crystal  functional  remark  binding energy of the free neutral atom to the sheet (positive if bound) [eV]
Ni_i (intralayer) in free-standing monolayer 1T-SnS2  HSE06  the same atoms are lower as another defect; not checked against measurements  2.19
an adatom of I on free-standing monolayer 2H-MoS2  r²SCAN+rVV10  not checked against measurements  0.57
an adatom of H on free-standing monolayer 2H-WSe2  HSE06  the same atoms are lower as another defect; not checked against measurements  0.24
interstitial W inside the layer in free-standing monolayer WS2 (2H) under 2% biaxial tension  rev-vdW-DF2  the same atoms are lower as another defect; not checked against measurements  3.86
substrate-free 1L h-BN with one adsorbed S atom  r²SCAN+rVV10  not checked against measurements  0.77
freestanding 1T-HfS2 monolayer with one Sb adatom  r²SCAN+rVV10  not checked against measurements  0.52
isolated antimony adatom on an unsupported 2H-MoSe2 monolayer  HSE06  not checked against measurements  0.05
isolated hafnium adatom on an unsupported 2H-MoTe2 monolayer  HSE06  the same atoms are lower as another defect; not checked against measurements  1.59
an adatom of F on free-standing monolayer InSe  r²SCAN+rVV10  the same atoms are lower as another defect; not checked against measurements  2.27
intralayer W interstitial in free-standing monolayer Janus 2H-WSSe  HSE06  the same atoms are lower as another defect; not checked against measurements  1.60
Pt adatom defect in free-standing monolayer phosphorene  rev-vdW-DF2  not checked against measurements  4.98